With hybrid DFT (HSE06), we obtain for an N vacancy near the interface of SiO$_2$ on polar Al$_{0.25}$Ga$_{0.75}$N surfaces (3.9 Å into the Al0.25Ga0.75N from interface 1, the metal face, (0001), of Al0.25Ga0.75N against SiO2, total charge +2, reaction: H in the N vacancy → the vacancy + H on a nearby anion) (remark: one path at one site in one model; not checked against measurements) a forward barrier of 2.11 eV.